First-principles data

We ran r2SCAN+rVV10 on zinc metasilicate (space group Imm2) (Imm2 before geometry optimization) and found that its computed band gap is 3.2 eV.
We ran GW (G0W0 from PBE) on aluminum niobate (space group P-4m2) (at p = 2 GPa) and found that its computed band gap is 3.5 eV.
When Ge3Si11 (space group R3m) (uniaxially strained by -0.5% along [0001]) is calculated with GFN1-xTB (tight binding), the computed band gap is 0.5 eV.
When MgCoF4 (space group Cmmm) is calculated with DFT-PBE, the computed band gap is 0.3 eV.
We ran PBE+D3(BJ) on Ga3Al2Sb5 (space group C2) and found that its computed band gap is 0.6 eV. Experiment gives Al0.4Ga0.6Sb (alloy, F-43m) a band gap of 1.16 eV (300 K, cast ingot, p-type 8.6e17 to 2.8e18 cm-3, optical).
We ran DFT (LDA) on In6WO12 (space group R-3) (+4.5% biaxial strain in the (0001) plane, other dimensions held) and found that its computed band gap is 1.2 eV.
When ScIn2GaO6 (space group R3) ((0001) plane strained biaxially by +1.5%) is calculated with DFT-HSE06, the computed band gap is 3.8 eV.
When YLuTa2O8 (space group P2) ((010) plane strained biaxially by +1.2%) is calculated with HSE06@PBE, the computed band gap is 6.0 eV.